Crystal	System	Theory	Remark	Reaction entropy at 298 K and 1 bar [J/(mol K)]	Zero-point contribution to the reaction enthalpy [kJ/mol]
formation of Rh(C₂H₅)ClI(CO) from RhCl(CO) and CH₃CH₂I by gas-phase oxidative addition	-	ωB97X-D3(BJ)	-	-171.9	4.4
the gas-phase reaction Al(CH3CH(CH3)O)(CH3)2 + Si(OCH3)(OSiH3)3 → Al(OSi(OSiH3)3)(CH3CH(CH3)O)(CH3) + C2H6	second reactant: a molecular model of a methoxy group; surface modeled: silica	ωB97X-D3(BJ)	the new group bends back onto the metal, which a surface may not allow	-111.5	11.3
the gas-phase protolysis HfCl4 + N2H4 → Hf(NH2NH)Cl3 + HCl	-	ωB97X-D3(BJ)	-	-7.3	-11.5
gas-phase reaction Ti(N(CH3)2)4 + cyclo[CH2SiH2CH2SiH2] → Ti(CH2SiH2CH2SiH2N(CH3)2)(N(CH3)2)3	second reactant: a molecular model of a carbosilane ring of two Si; surface modeled: a low-k organosilicate	ωB97X-D3(BJ)	-	-175.3	8.4